{"compound": "CuHgInTe3", "space_group": "Cc, no. 9", "system": "(1 3 -3) surface plane", "method": "r2SCAN+rVV10", "surface energy σ [J/m^2]": 0.41}
{"compound": "In7Mg2", "space_group": "P-31m, no. 162", "system": "(2-1-12) surface plane", "method": "r²SCAN", "surface energy σ [J/m^2]": 0.44}
{"compound": "Ag2BeS4Si", "space_group": "I-4, no. 82", "system": "(1 0 0) surface plane", "method": "r2SCAN+rVV10", "surface energy σ [J/m^2]": 0.77}
{"compound": "LiNbO3-type ZnSnO3", "space_group": "R3c", "system": "(01-12) surface", "method": "r²SCAN", "remark": "may be polar", "surface energy σ [J/m^2]": 1.59}
{"compound": "Zr2Co3Ga", "space_group": "P63/mmc", "system": "(10-11) surface", "method": "r²SCAN", "surface energy σ [J/m^2]": 2.14}
{"compound": "Li2SnTe4Zn", "space_group": "I-42m, no. 121", "system": "(1 1 6) surface plane", "method": "r2SCAN+rVV10", "surface energy σ [J/m^2]": 0.47}
{"compound": "O4PbZr", "space_group": "I41/a, no. 88", "system": "(1 1 2) surface plane", "method": "r²SCAN", "surface energy σ [J/m^2]": 1.08}
{"compound": "La3ZnO", "space_group": "Imma", "system": "(010) surface", "method": "r²SCAN", "surface energy σ [J/m^2]": 0.88}
{"compound": "GaNZr3", "space_group": "Cmcm, no. 63", "system": "(0 0 1) surface plane", "method": "r²SCAN", "surface energy σ [J/m^2]": 2.07}
{"compound": "CaGe6N8", "space_group": "Imm2, no. 44", "system": "(1 1 0) surface plane", "method": "r²SCAN", "remark": "may be polar", "surface energy σ [J/m^2]": 1.79}
{"compound": "BFe4Lu", "space_group": "P6/mmm, no. 191", "system": "(10-11) surface plane", "method": "r²SCAN", "surface energy σ [J/m^2]": 2.37}
{"compound": "O6PbTi2", "space_group": "C2/m, no. 12", "system": "(1 0 -1) surface plane", "method": "r²SCAN", "surface energy σ [J/m^2]": 0.84}
{"compound": "Th2S3-type titanium(III) oxide", "system": "(0 1 3) surface plane", "method": "r²SCAN", "surface energy σ [J/m^2]": 1.48}
{"compound": "AgAl3As2Te2", "space_group": "Fmm2", "system": "(112) surface", "method": "r²SCAN", "surface energy σ [J/m^2]": 0.51}
{"compound": "Na2PPd6", "space_group": "Fm-3m, no. 225", "system": "(3 1 1) surface plane", "method": "r²SCAN", "surface energy σ [J/m^2]": 1.33}
{"compound": "GeScTb", "space_group": "I4/mmm, no. 139", "system": "(0 0 1) surface plane", "method": "r²SCAN", "surface energy σ [J/m^2]": 0.93}
{"compound": "AuBi3", "space_group": "R-3m, no. 166", "system": "(10-11) surface plane", "method": "r2SCAN+rVV10", "surface energy σ [J/m^2]": 0.64}
{"compound": "AsCuSSi", "space_group": "R3m, no. 160", "system": "(11-20) surface plane", "method": "r2SCAN+rVV10", "surface energy σ [J/m^2]": 0.79}
{"compound": "Ge2O6Sn", "space_group": "C2/c, no. 15", "system": "(1 1 0) surface plane", "method": "r2SCAN+rVV10", "surface energy σ [J/m^2]": 1.08}
{"compound": "Pd13Te2", "space_group": "C2/m, no. 12", "system": "(1 0 -1) surface plane", "method": "r²SCAN", "surface energy σ [J/m^2]": 1.29}
{"compound": "Al4Nb2Y", "space_group": "I4/mmm, no. 139", "system": "(3 0 1) surface plane", "method": "r²SCAN", "surface energy σ [J/m^2]": 1.87}
{"compound": "Mn5Si3-type Si3Y5", "system": "(11-22) surface plane", "method": "r²SCAN", "surface energy σ [J/m^2]": 1.25}
{"compound": "Co3GaNb2", "space_group": "P63/mmc, no. 194", "system": "(10-13) surface plane", "method": "r²SCAN", "surface energy σ [J/m^2]": 2.46}
{"compound": "Cd3MnTe4", "space_group": "I-42m, no. 121", "system": "(1 1 0) surface plane", "method": "r²SCAN", "surface energy σ [J/m^2]": 0.30}
{"compound": "LaIrIn2", "space_group": "Pbcm", "system": "(170) surface", "method": "r²SCAN", "surface energy σ [J/m^2]": 1.00}
{"compound": "Sr2ThO4", "space_group": "Pbam", "system": "(101) surface", "method": "r²SCAN", "surface energy σ [J/m^2]": 0.99}
{"compound": "BaZrTeO6", "space_group": "P-31c", "system": "(10-13) surface", "method": "r²SCAN", "remark": "may be polar", "surface energy σ [J/m^2]": 0.97}
{"compound": "ordered Ba0.75Sr0.25O", "space_group": "Pm-3m, no. 221", "system": "(1 0 0) surface plane", "method": "r²SCAN", "surface energy σ [J/m^2]": 0.41}
{"compound": "ScAuGe", "space_group": "P63mc", "system": "(20-23) surface", "method": "r²SCAN", "surface energy σ [J/m^2]": 1.35}
{"compound": "Ce2Co3Ga5", "space_group": "Ibam", "system": "(021) surface", "method": "r²SCAN", "surface energy σ [J/m^2]": 1.37}
{"compound": "TaMn", "space_group": "Pm-3m", "system": "(210) surface, no spin", "method": "r²SCAN", "surface energy σ [J/m^2]": 3.68}
{"compound": "Li2Pt2Sn", "space_group": "P-1", "system": "(100) surface", "method": "r2SCAN+rVV10", "surface energy σ [J/m^2]": 1.01}